Computed values

Calculations on a Ga atom (neighbours O at 1.89, 1.94, 1.97 and 1.99 Å; H at 1.64 Å; nearest metal In at 2.97 Å; 1.64 Å from the defect) at an O vacancy holding one H (charge 0; as H on metal; the missing O was bonded to 2 In, 1 Ga and 1 Zn; nearest metals Ga at 2.1 Å, In at 2.2 Å, Zn at 2.3 Å, In at 2.3 Å and Zn at 3.3 Å) in InGaZnO₄ in the amorphous phase with LAK on r²SCAN geometries (remark: a learned potential made the glass; the structure isn't a minimum in HSE06; it may ionize in a larger cell; this form is never the stable one in HSE06) yield a net s spin on the atom (in its PAW sphere) of 0.010 electrons, a net p spin on the atom (in its PAW sphere) of 0.013 electrons and a net d spin on the atom (in its PAW sphere) of 0.003 electrons.